Calculations on hexagonal PdZn4Zr [P6/mmm] with r²SCAN yield a ρλ along the worst axis of 19.2 ×10⁻¹⁶ Ω m².